{"formula": "Ag2SiTe3", "sg": "Imm2", "case": "[100] axis strained uniaxially by +0.75%", "xc": "DFT (PBEsol)", "E_strain [meV per atom]": 0.185, "uniaxial normal stress (compression negative) [GPa]": 0.282}
{"formula": "TaHf2Cu6As6", "sg": "P-31m", "xc": "DFT (PBEsol)", "electronic density of states near the Fermi level (within about 0.4 eV) [states/eV per atom]": 0.352}
{"formula": "AmOBr", "case": "sheet, +0.75% biaxial strain in its plane", "xc": "r2SCAN meta-GGA", "remark": "without LO-TO splitting", "top zone-centre optical mode [1/cm]": 448}
{"formula": "PbN3I", "sg": "P21/m", "xc": "LAK", "median optical transition energy [eV]": 5.031}
{"formula": "Al2Ti5W", "sg": "P-4m2", "xc": "DFT (PBEsol)", "magnetic moment per atom [μ_B/atom]": 0.00}
{"formula": "Cd6SSe2Te3", "sg": "Pm", "xc": "DFT-LDA", "remark": "doubtful: it includes the strain energy of another functional's geometry", "formation energy [eV atom⁻¹]": -0.45}
{"formula": "SbAs3Se6", "sg": "P2_1/m", "xc": "rev-vdW-DF2", "average electron effective mass [m₀]": 0.20}
{"formula": "BiPTe2S4", "sg": "P1", "case": "at 2 GPa", "xc": "DFT (PBEsol)", "remark": "doubtful: the cells may differ in a second way, such as a distortion that only some of them made, so their differences needn't come from the stated change", "hole effective mass (harmonic mean over directions) [m₀]": 0.434}